First-principles data

NbIn2 (P4/mmm) by r²SCAN → states at the Fermi level 0.33 per eV per atom
europium thiosilicate (P2_1/m) by r²SCAN → distance to the next valence band of its spin 0.00 eV, distance to the valence top of the other spin 2.49 eV
Bi3AlTe6 (Cmc2_1) by r2SCAN+rVV10 shifted to the HSE06 gap → calculated onset above band gap 0.23 eV, onset of direct absorption at 10 per μm 1.34 eV, direct absorption at 589 nm 65 per μm, efficiency of an ideal solar cell 0.5 μm thick by direct absorption 21.9 %
Rb2AgSbS4 (P21/c) by r2SCAN + SOC → valence spin splitting 0.00 meV, valence spin splitting coefficient α 0.00 eV Å, conduction spin splitting 0.00 meV, conduction spin splitting coefficient α 0.00 eV Å
Rb2KNbOF5 (I4mm) by r2SCAN shifted to the HSE06 gap → refractive index at long wavelengths 1.51, electronic permittivity 2.28, refractive index at 589 nm 1.52, birefringence at long wavelengths 0.094, birefringence at 589 nm 0.100, Abbe number 62
CaLaMg4Pt2 (Amm2) by r²SCAN → plasma frequency 3.16 eV, rms Fermi velocity 3.90 ×10⁵ m/s, resistivity times mean free path 21.3 ×10⁻¹⁶ Ω m², lowest plasma frequency 2.21 eV, highest plasma frequency 3.76 eV, resistivity times mean free path along best axis 16.0 ×10⁻¹⁶ Ω m²
Pd6ZnSb (P4/mmm) by r²SCAN → absorption of a small sphere in water (400 to 700 nm) 13 μm²/μm³, absorption of a small sphere in water (700 to 1350 nm) 3.4 μm²/μm³
V2WPd (Cmmm) by r2SCAN + SOC → magnetic anisotropy constant 0.44 MJ/m³, magnetic anisotropy energy 0.080 meV per magnetic atom
La2NiPt3Si4 (P-4m2) by r²SCAN → field gradient Vzz (La) 5.06 ×10²¹ V/m², field gradient's asymmetry (La) 0.33, quadrupole coupling size (La) 25.2 MHz, highest NQR line (La) 5.34 MHz, field gradient Vzz (Ni) 0.08 ×10²¹ V/m², field gradient's asymmetry (Ni) 0.00
AcPO (Cmcm) by HSE → calculated band gap with spin-orbit coupling 0.00 eV
C8H6Cl2Cu2N4 (P21/c) by r2SCAN+rVV10 → electron effective mass 3.60 electron masses
SrPd3Si2 (Imma) by r²SCAN → field gradient Vzz (Sr) 8.44 ×10²¹ V/m², field gradient's asymmetry (Sr) 0.21, quadrupole coupling size (Sr) 62.3 MHz, highest NQR line (Sr) 10.3 MHz, field gradient Vzz (Si) 2.27 ×10²¹ V/m², field gradient's asymmetry (Si) 0.64